DFT results

freestanding HfO2 membrane with (001) faces and 6 cation layers, derived from the polar oIII polymorph (Pca2_1), polar axis c, 1×2 cell, with 2 × (OH⁻ added on the positive face and H⁺ added on the negative face), doped with 1 La for Hf and 1 interstitial H per 52 Å² cell, dopants in the outermost cation layer at the polarization's positive face
functional: r2SCAN on r2SCAN+rVV10 geometries
remark: not checked against measurements; includes a lasting rearrangement of the host
doping reaction energy (reactants: H2O and hexagonal La2O3, by-product: monoclinic HfO2): -1.917 eV per La